formula	symmetry	theory	remark	specific surface energy [J/m2]
(01-12) rhombohedral B8AsP surface	R3m, no. 160	r2SCAN+rVV10	may be polar	2.60